At the PBEsol+DMFT level, a neutral N antisite on the C site in hexagonal CN₂VW₂ (P6̄m2, #187) (cell size N_atoms = 24) shows a largest screened d-shell local moment in the paramagnetic phase of 0.189 μ_B and a highest instantaneous on-site magnetic moment of the d electrons of 1.722 μ_B.
At the PBEsol+DMFT level, tetragonal MnSnTe₄Tl₂(100) surface (I4̄2m, #121) (slab thickness = 4.2 Å) (remark: not the ground state) shows a largest screened d-shell local moment in the paramagnetic phase of 4.821 μ_B and a highest instantaneous on-site magnetic moment of the d electrons of 4.840 μ_B.
According to PBEsol+DMFT, monoclinic Co₄Ni₈Pt (C2/m, #12) has a largest screened d-shell local moment in the paramagnetic phase of 1.326 μ_B, a highest instantaneous on-site magnetic moment of the d electrons of 1.775 μ_B and a quasiparticle mass enhancement of 2.819.
At the PBEsol+DMFT level, Mn substituting for Ir (next to 8 Ir and 4 Rh) in VIr6Rh (P4/mmm) (1 in 24) shows a largest screened d-shell local moment in the paramagnetic phase of 3.149 μ_B and a highest instantaneous on-site magnetic moment of the d electrons of 3.430 μ_B.